Computed values

Compound; System; Functional; Remark; Result
α-cristobalite SiO2 (101) with a trimethylsiloxy grafting density of 2.4 nm⁻² and a surface OH density of 2.4 nm⁻²; "surface C atom (bonded to 3 H, and to C of the adsorbate; 1.1 Å below the adsorbate-free surface's top heavy atom) beside reacted acetylacetone (enol) (turned into C6H11O2 (with CH3 from the slab, on Si)), adsorbate coverage of 0.61 per nm²"; HSE06 ΔSCF on r2SCAN+rVV10 geometries; "its lab check passed, but had no case like this; one of several forms of this termination; other products may be lower"; core-level C 1s binding energy (from the vacuum level of the adsorbate-free surface, calibrated to one measured line) 289.16 eV
clean m-HfO2(-111); "C atom (bonded to 3 H and N; C-N 1.48 Å) of intact adsorbed SiMe3(NMe2), adsorbate coverage of 0.76 per nm²"; HSE06 ΔSCF on r2SCAN+rVV10 geometries; its lab check passed, but had no case like this; core-level C 1s binding energy (from the vacuum level of the adsorbate-free surface, calibrated to one measured line) 291.06 eV
Mo(110), with half a layer of O in threefold hollows (2×1); "C atom (in CO; bonded to O, and to 3 Mo of the surface) of reacted W(CO)6 (split into C5O5W (on Mo and O) and CO (on Mo)), coverage 0.89 per nm²"; RPBE ΔSCF on r2SCAN+rVV10 geometries; "its lab check passed, but had no case like this; other products may be lower"; core-level C 1s binding energy (from the Fermi level, calibrated to one measured line) 285.03 eV
bare Ru(0001) slab; "C atom (in C10H24N3W; bonded to 3 H and N; one of 2 alike) of reacted W(NtBu)2(NMe2)2 (split into C10H24N3W (on Ru) and C2H6N (on Ru)), adsorbate coverage of 0.63 per nm²"; r2SCAN ΔSCF on r2SCAN+rVV10 geometries; "its lab check passed, but had no case like this; other products may be lower"; core-level C 1s binding energy (from the Fermi level, calibrated to one measured line) 285.49 eV